At the r2SCAN on HSE06 geometries level, a pair made of an aluminum substitutional and the oxygen interstitial in diamond cubic Si (space group Fd-3m, #227) (charge 0, spin 1/2, about Cs symmetry, nucleus: Si with 4 Si at 2.35 to 2.36 Å, 3.64 Å from the atom with the most spin) (remark: this charge is never the stable one; probably depends on the cell's size; sensitive to the k-mesh) shows a net spin on the atom (in its Voronoi cell) of 0.042 electrons.